Crystal	System	Theory	Remark	Result
a Si vacancy near the interface of SiO2 on 4H-SiC(1-100)	1.9 Å into the 4H-SiC from interface 1, at a site bonded to 4 C	r2SCAN	one site in one model; one charge is only metastable; the same calculation in HSE06 missed its lab check	transition level above valence band of 4H-SiC (-2/-3) 2.67 eV; transition level above valence band of 4H-SiC (-3/-4) 3.27 eV
a Si vacancy near the interface of Al2O3 on 4H-SiC(0001)	3.3 Å into the 4H-SiC from interface 1, the Si face, (0001), of 4H-SiC against Al2O3, at a site bonded to 4 C	HISS	one site in one model; the defect moves or rebonds away from this site; the same calculation in HSE06 missed its lab check	transition level above valence band of 4H-SiC (+2/+1) 1.58 eV; transition level above valence band of 4H-SiC (+1/-1) 2.24 eV